A rhenium dopant on a hafnium site (Re_Hf) in baddeleyite-type hafnium dioxide was studied in r2SCAN with HSE06 band edges (remark: a further charge may be stable), where its lowest value of q among the stable charge states equals -5 e.